Computed values

According to HSE06 on r²SCAN geometries, an H on metal at interstitial H (charge -1) in amorphous In-Ga-Zn-O (In:Ga:Zn = 3:1:2) (remark: such values missed their lab check, which had only other elements; a learned potential made the glass; some sites aren't minima in HSE06; some sites include a lasting rearrangement of the glass; most sites probably have a lower form) has a ²H quadrupole coupling e²qQ/h (C_Q), average magnitude over 22 sites of 0.060 MHz, a min. absolute ²H QCC (C_Q, 22 sites) of 0.028 MHz, an upper end of the range of ²H C_Q magnitudes at 22 sites of 0.079 MHz, a site-to-site variation in the absolute ²H quadrupole coupling constant C_Q (1σ, 22 sites) of 0.013 MHz, a size of the quadrupole coupling C_Q of ²H (mean over the 3 sites where it's bonded to 1 In) of 0.059 MHz and a size of the quadrupole coupling C_Q of ²H (mean over the 4 sites where it's bonded to 1 In and 1 Ga) of 0.068 MHz.

According to LAK on r²SCAN geometries, an H on metal at an O vacancy holding one H (charge -1; with two electrons trapped on metals) in amorphous In-Zn-O with In:Zn = 1:5 (remark: such values missed their lab check, which had only other elements; a learned potential made the glass; most sites may ionize in a larger cell; most sites are probably less stable than at charge +1) has a ²H quadrupole coupling e²qQ/h (C_Q), average magnitude over 5 sites of 0.058 MHz, a min. absolute ²H QCC (C_Q, 5 sites) of 0.037 MHz, an upper end of the range of ²H C_Q magnitudes at 5 sites of 0.069 MHz and a site-to-site variation in the absolute ²H quadrupole coupling constant C_Q (1σ, 5 sites) of 0.013 MHz.

According to HSE06 on r²SCAN geometries, an H on metal at interstitial H (charge -1) in amorphous InGaZnO4 (cooled at 3 K/ps) (remark: such values missed their lab check, which had only other elements; a learned potential made the glass; most sites include a lasting rearrangement of the glass; most sites probably have a lower form) has a size of the quadrupole coupling C_Q of ²H (mean over the 5 sites where it's bonded to 1 In and 1 Zn) of 0.058 MHz, a size of the quadrupole coupling C_Q of ²H (mean over the 3 sites where it's bonded to 1 In and 2 Zn) of 0.035 MHz and a size of the quadrupole coupling C_Q of ²H (mean over the 4 sites where it's bonded to 2 Zn) of 0.048 MHz.